[r2SCAN on HSE06 geometries] monoclinic hafnia in No. 14, oxygen vacancy defect next to hydrogen in an interstitial position, charge -2, spin 1/2, on the O site with 4 Hf at a mean 2.20 Å, about C1 symmetry, nucleus: Hf with 6 O at 2.09 to 2.27 Å, with the most spin: integrated spin magnetization in the atom's Voronoi volume = 0.231 electrons